First-principles data

compound, system, functional, remark, "mean net atomic charge (Bader) after modification, surface Mo with 1 added F neighbours [e]"
initially bare α-MoO₃(010) slab carrying 10.8 adsorbed HF per nm², "periodic surface cell, 1.29 nm² in area", r2SCAN+rVV10, "a rebuilt layer, which a real surface needn't reach; the slab may be too thin", 2.89